Simulation summary

With LDA (VWN), we obtain for K3Cl2Br (P-3m1) a CBM effective mass of 0.36 m_e.